aqueous conversion of [FeF2(H2O)4]⁺ (octahedral, sextet) to [FeF2(H2O)5]⁺ (pentagonal bipyramidal, sextet), any H2O consumed or released counted as liquid water / PBE0-D3(BJ)/SMD//B3LYP-D4 with no outer waters (remark: not checked against measurements) / standard Gibbs free energy change at 25 °C 50.5 kJ/mol
gas-phase abstraction Ru(EtCp)(dmpd) + CH3 → Ru(cyclo[C(CH2CH2)CHCHCHCH])(dmpd) + CH4, dmpd: 2,4-dimethylpentadienyl / transition-state theory with Eckart tunneling on PW6B95-D3(BJ)//ωB97X-D3(BJ) (remark: not checked against measurements) / decadic logarithm of the reaction rate constant in cm³ per molecule per second at 100 °C in the high-pressure limit -19.2 / decadic logarithm of the reaction rate constant in cm³ per molecule per second at 200 °C in the high-pressure limit -18.1 / decadic logarithm of the reaction rate constant in cm³ per molecule per second at 300 °C in the high-pressure limit -17.3 / decadic logarithm of the reaction rate constant in cm³ per molecule per second at 400 °C in the high-pressure limit -16.7